Formula, Space group, Theory, Result
orthorhombic PbCs2ClI2Br3, "Fmm2, no. 42", PBEsol, highest zone-centre vibration of the computed cell 215.9 cm⁻¹
rhombohedral AlPd, "R-3m, no. 166", EAM (force field), highest zone-centre vibration of the computed cell 236.3 cm⁻¹
rhombohedral Sb, R-3m, r2SCAN, highest zone-centre vibration of the computed cell 161.0 cm⁻¹
tetragonal GaMoSb, "I4mm, no. 107", MACE-MPA-0 (machine-learned potential), highest zone-centre vibration of the computed cell 188.0 cm⁻¹
monoclinic ZnCd2Se3, "Cc, no. 9", PET-OMat-S+D3(BJ) (machine-learned potential), highest zone-centre vibration of the computed cell 212.6 cm⁻¹
triclinic AlCsC2S3O3, "P1, no. 1", PBEsol, highest zone-centre vibration of the computed cell 1423 cm⁻¹
rhombohedral CsSnBr3 (cesium tin bromide), "R-3c, no. 167", PET-OMAD-S (machine-learned potential), highest zone-centre vibration of the computed cell 152.9 cm⁻¹
monoclinic Ga2ZnSiAs3P, "Cm, no. 8", HSE06, highest zone-centre vibration of the computed cell 453.9 cm⁻¹; energy of mixing from ZnGa2SiAs4 and ZnGa2SiP4 in the I-42m structure 3.970 meV/atom